Simulation summary

| Crystal | Symmetry | Functional | Result |
|---|---|---|---|
| RbLiTlF5 | C2/c, #15 | r²SCAN | mean Bader atomic volume of rubidium 26.4 Å^3; mean Bader atomic volume of lithium 3.2 Å^3; mean Bader atomic volume of thallium 15.1 Å^3; mean Bader atomic volume of fluorine 18.0 Å^3 |
| Sc2AuSe | R-3m, #166 | r²SCAN | mean Bader atomic volume of scandium 11.3 Å^3; mean Bader atomic volume of gold 32.7 Å^3; mean Bader atomic volume of selenium 28.7 Å^3 |